DFT results

With r²SCAN, we obtain for the point defect Mn$_{\mathrm{Mg}}$ in MgTi [No. 129] (1 out of 18) an a of 2.876 Å, a length of lattice vector c of 9.330 Å, a mean dopant–neighbour distance over the 12 closest atoms of 3.048 Å and a volumetric strain based on volume per atom of -0.836 %. With r²SCAN, we obtain for SrAs$_{2}$S$_{4}$ [No. 1] an a of 5.659 Å, a lattice constant b of 5.951 Å, a length of lattice vector c of 5.954 Å, a density ρ of 3.286 g/cc, a mean distance to the closest neighbouring atom of 2.325 Å and a mean S NN distance of 2.245 Å. Calculations on MoRu$_{6}$Al$_{5}$ [No. 71] with r²SCAN yield an a of 4.252 Å, a lattice constant b of 6.003 Å and a length of lattice vector c of 12.72 Å. With r²SCAN, we obtain for RbScFeCl$_{6}$ [No. 149] an a of 6.462 Å and a length of lattice vector c of 7.353 Å.